DFT results

Compound; Symmetry; System; Theory; Remark; Result
Mg3HgSe4; Pmn21; interstitial Se; r2SCAN+rVV10 with HSE06 band edges; further charges may be stable; "0–0 transition energy for electron capture starting from charge state +2 2.05 eV; E_rel (e⁻ capture at q = +2) 1.30 eV; avg. phonon energy (e⁻ capture at q = +2) 20 meV; lower limit on the Huang–Rhys factor for electron capture by a center of charge +2 66.5; classical activation energy for non-radiative electron capture by a centre of charge +2 0.11 eV; vertical emission energy for radiative electron capture by the +2 state 0.75 eV"
Rb3Tl2I5; C2/m; Tb-on-Tl substitution; r2SCAN+rVV10 with HSE06 band edges; further charges may be stable; "zero-phonon energy for hole capture at a centre of charge +1 2.96 eV; Franck–Condon shift for hole capture at charge +1 0.47 eV; average phonon energy for hole capture in charge state +1 12 meV; lower bound on the HR factor for hole capture at charge +1 40.9; classical hole capture barrier (q = +1) 3.29 eV; free-to-bound emission peak (radiative hole capture, initial q = +1) 2.49 eV"
Sr2CoTaO6; Fm-3m; Ta on Sr's site; r2SCAN with HSE06 band edges; further charges may be stable; "zero-phonon energy for hole capture at a centre of charge +1 2.76 eV; Franck–Condon shift for hole capture at charge +1 0.56 eV; average phonon energy for hole capture in charge state +1 52 meV; lower bound on the HR factor for hole capture at charge +1 10.7; classical hole capture barrier (q = +1) 2.17 eV; free-to-bound emission peak (radiative hole capture, initial q = +1) 2.20 eV"
rhombohedral Al4C3; R-3m; C on the Al site, Wyckoff 6c, x = 0, y = 0, z = 0.13; r2SCAN with HSE06 band edges; -; "zero-phonon energy for hole capture at a centre of charge 0 1.93 eV; Franck–Condon shift for hole capture at charge 0 0.25 eV; average phonon energy for hole capture in charge state 0 79 meV; lower bound on the HR factor for hole capture at charge 0 3.2; classical hole capture barrier (q = 0) 2.81 eV; free-to-bound emission peak (radiative hole capture, initial q = 0) 1.68 eV"